DFT results

zinc-blende InAs in F-43m, interstitial Cl by HSE06 + a hydrogenic model with r²SCAN's band mass (remark: a lower state may be missing; spin-orbit coupling matters here, and is left out; this method missed its lab check) => (1+/0) donor level above the valence band 0.43 eV, (1+/0) donor level below the conduction band 0.00 eV
Ti substitutional at the Te site of freestanding single-layer 2H-MoTe2 by r²SCAN+rVV10 (remark: the same atoms are lower as another defect; such values missed their lab check) => (0/1−) acceptor level above the valence band 1.20 eV, (0/1−) acceptor level below the conduction band -0.02 eV, absolute (0/-1) transition level (vacuum level = 0) -3.88 eV
S substituting for Ti in free-standing monolayer TiS3 by hybrid DFT (HSE06) (remark: the carrier is lower when delocalised; such values missed their lab check) => (0/1−) acceptor level above the valence band 1.33 eV, (0/1−) acceptor level below the conduction band -0.23 eV, absolute (0/-1) transition level (vacuum level = 0) -4.44 eV
c-Si, substitutional technetium dopant, ground-state configuration in each charge state by DFT (r2SCAN) (remark: one charge would lose its carrier to a band) => (1+/0) donor level above the valence band -0.15 eV, ∂(ε(+1/0) − E_VBM)/∂P -12 meV/GPa, d[E_C − ε(+1/0)]/dP -5 meV/GPa [measured: Si (Fd-3m): defect level below the conduction band 0.35 eV (for Tc, donor)]